Within LC-ωPBE-D3(BJ)/SMD//B3LYP-D4, the aqueous oxidation of the Si-As bond of SiH2(OH)-AsH2 (a cluster model of arsenic-doped silicon) by H2O2 with HF (3 further explicit waters, etchant at 1 mol/L, its parts already together, multistep oxidation) (remark: this method missed its lab check) is found to have a ΔG‡ at 25 °C (maximum rise in G from the reactants or any prior minimum) of 94.0 kJ mol⁻¹ and a log₁₀(k$_{TST}$/s⁻¹) per bond (25 °C, [preassociated etchant] = 1 M) of -3.7.
aqueous Ti–N bond cleavage by H$_2$O$_2$ (O–O bond intact) in the TiF$_3$-NHTi(OH)$_3$ cluster model of an oxidized titanium nitride surface (3 further explicit waters, etchant at 1 mol/L, a path on which the metal first binds the new group) was studied in ωB97M-V/SMD//B3LYP-D4 (remark: this method missed its lab check; the metal has fewer neighbors than in many solids, so may react far more easily than its film; the metal may hold too few waters; ωB97M-V's barriers on metals are below measured ones; forms with a further bridge, which can be much lower, were left out), where its ΔG‡ at 25 °C (maximum rise in G from the reactants or any prior minimum) equals 31.2 kJ mol⁻¹ and its log10 k (Eyring, per bond, k in s⁻¹, 25 °C, 1 M etchant) equals 7.3.